First-principles data

KNaCaSn (P4/nmm) by hybrid DFT (HSE06) -> theoretical direct band gap 1.24 eV
KBi2CuS4 (Cmc21) by hybrid DFT (HSE06) -> theoretical direct band gap 1.41 eV
Na$_2$CrO$_3$ (Cmc2$_1$) by hybrid DFT (HSE06) -> theoretical direct band gap 3.17 eV
monoclinic double perovskite La$_2$MnFeO$_6$ by DFT (r2SCAN) -> theoretical direct band gap 0.43 eV
MnV$_2$O$_5$ (C2/c) by r2SCAN+U -> theoretical direct band gap 0.18 eV
CrOF (I4/m) by hybrid DFT (HSE06) -> theoretical direct band gap 3.76 eV
NaCaFeF$_6$ (P312) by r2SCAN+U -> theoretical direct band gap 4.24 eV
AgF$_3$ (R$\bar{3}$c) by DFT (r2SCAN) -> theoretical direct band gap 0.82 eV
La$_2$MgZrO$_6$ (R$\bar{3}$) by hybrid DFT (HSE06) -> theoretical direct band gap 6.08 eV
Sr2Fe3O4Cl2 (I4/mmm) by r2SCAN+U -> theoretical direct band gap 2.45 eV
LiF (P6$_3$/mmc) by hybrid DFT (HSE06) -> theoretical direct band gap 9.90 eV, ρ 2.28 g/cm^3; vs experiment: LiF (cubic, Fm-3m): density 2.635 g/cm³ (293 K); LiF (rock salt, Fm-3m): band gap 13.7 eV (mostly low-temperature values)
Cd$_3$GaSb$_3$ (P2$_1$/c) by r2SCAN+rVV10 -> theoretical direct band gap 0.30 eV
BaIn$_2$Te$_4$ (Cccm) by hybrid DFT (HSE06) -> theoretical direct band gap 1.85 eV
calcite-type InBO$_3$ by DFT (r2SCAN) -> theoretical direct band gap 4.04 eV
Li$_2$BaW$_2$O$_8$ (P321) by hybrid DFT (HSE06) -> theoretical direct band gap 6.79 eV
(HClO)(Cl$_2$)·H$_2$O (Cm) by rev-vdW-DF2 -> theoretical direct band gap 2.36 eV
CsTaS$_3$ (Pna2$_1$) by r2SCAN+rVV10 -> theoretical direct band gap 0.69 eV
K$_5$As$_2$O$_4$(N$_3$)$_3$ (Cm) by DFT (LDA) -> theoretical direct band gap 3.69 eV
Ba2H2O (Pnma) by r2SCAN+rVV10 -> theoretical direct band gap 1.69 eV
EuGa$_2$Se$_4$ (Cccm) by DFT (r2SCAN) -> theoretical direct band gap 0.18 eV
RbScHfO$_4$ (P$\bar{1}$) by hybrid DFT (HSE06) -> theoretical direct band gap 5.84 eV, ρ 5.21 g/cm^3, energy relative to competing phases -16 meV per atom
Li$_2$ThO$_3$ (Cmmm) by hybrid DFT (HSE06) -> theoretical direct band gap 4.99 eV
La4PdO7 (C2/m) by r2SCAN+rVV10 -> theoretical direct band gap 1.19 eV
LiMoF4 (Cmmm) by DFT (r2SCAN) -> theoretical direct band gap 2.23 eV